First-principles data

compound  space group  case  theory  remark  result
fluorite-type PtGa₂  Fm3̄m, cubic  -  r2SCAN + spin-orbit coupling  not checked against measurements  ballistic conductance per area (across the (001) plane) 0.891 ×10¹⁵ S/m²; ballistic conductance per area (across the (110) plane) 0.863 ×10¹⁵ S/m²; ballistic conductance per area (across the (111) plane) 0.909 ×10¹⁵ S/m²; ballistic conductance per area (mean over all planes) 0.889 ×10¹⁵ S/m²
near-surface H out-diffusion in Ru(101̄0)  -  H coverage 1.4 atoms/nm², from the most stable site at 2.15–4.3 Å depth to the most stable subsurface site up to 2.15 Å deep, tunneling neglected  RPBE + harmonic transition-state theory on rescaled rev-vdW-DF2 geometries and vibrations  -  log10 of the rate constant in s⁻¹ (200 °C) 5.1; log10 of the rate constant in s⁻¹ (300 °C) 6.5; log10 of the rate constant in s⁻¹ (400 °C) 7.4